Crystal & Symmetry & Theory & Result \\
\hline
Li2TiOF4 & Pnma & r2SCAN+rVV10 & density 2.71 g/cm³; cohesive energy (E_coh) 5.18 eV atom⁻¹ \\
Hf2TiWAl3 & P6mm, No. 183 & r2SCAN & density 9.30 g/cm³; cohesive energy (E_coh) 5.55 eV atom⁻¹; electronic density of states at the Fermi level N(E_F) 0.47 per eV per atom \\